## LiMgRh2Zn2 (P1)
HSE06 results
remark: doubtful: it includes the strain energy of another functional's geometry
mixing energy relative to MgRhZn and LiRhZn in the Amm2 structure: 0.166 meV/atom